According to DFT-PBEsol, adsorbed Si* on the (0001) facet of elemental ruthenium (Ru) [P63/mmc] (B ledge (close-packed, triangular-microfacet riser) in an alternating A/B step train on the (01-19) vicinal plane, not reconstructed, 10.5 Å mean terrace width, one Si for each 8.1 Å of ledge) (remark: the same calculation in r2SCAN+rVV10 missed its lab check) has an energy gain on moving from the preferred terrace site to the preferred step site (positive if more stable at the step) of 0.83 eV, a change in step formation energy per unit length when Si moves from a terrace site to a step site of -103 meV/Å, a log10 of the step-to-terrace site occupancy ratio (most stable site of each, dilute Boltzmann estimate at 25 °C) of 14.0, a log10 of the step-to-terrace site occupancy ratio (most stable site of each, dilute Boltzmann estimate at 200 °C) of 8.8 and a log10 of the step-to-terrace site occupancy ratio (most stable site of each, dilute Boltzmann estimate at 400 °C) of 6.2.

At the r2SCAN+rVV10 on rescaled PBEsol geometries level, adsorbed N* on the (110) facet of nickel monoaluminide (NiAl) [Pm-3m] (unreconstructed vicinal (5 4 -1) surface, steps along [1-11], terrace width 10.5 Å, one N atom per 9.9 Å of step length) (remark: this method missed its lab check) shows an energy gain on moving from the preferred terrace site to the preferred step site (positive if more stable at the step) of 0.21 eV, a change in step formation energy per unit length when N moves from a terrace site to a step site of -21 meV/Å, a log10 of the step-to-terrace site occupancy ratio (most stable site of each, dilute Boltzmann estimate at 25 °C) of 3.5, a log10 of the step-to-terrace site occupancy ratio (most stable site of each, dilute Boltzmann estimate at 200 °C) of 2.2 and a log10 of the step-to-terrace site occupancy ratio (most stable site of each, dilute Boltzmann estimate at 400 °C) of 1.5.

At the r2SCAN+rVV10 on rescaled PBEsol geometries level, adsorbed O* on the (110) facet of wolfram (W) [Im-3m] (unreconstructed vicinal (5 4 -1) surface, steps along [1-11], terrace width 11.6 Å, one O atom per 8.2 Å of step length) (remark: this method missed its lab check) shows an energy gain on moving from the preferred terrace site to the preferred step site (positive if more stable at the step) of 0.34 eV, a change in step formation energy per unit length when O moves from a terrace site to a step site of -41 meV/Å, a log10 of the step-to-terrace site occupancy ratio (most stable site of each, dilute Boltzmann estimate at 25 °C) of 5.7, a log10 of the step-to-terrace site occupancy ratio (most stable site of each, dilute Boltzmann estimate at 200 °C) of 3.6 and a log10 of the step-to-terrace site occupancy ratio (most stable site of each, dilute Boltzmann estimate at 400 °C) of 2.5.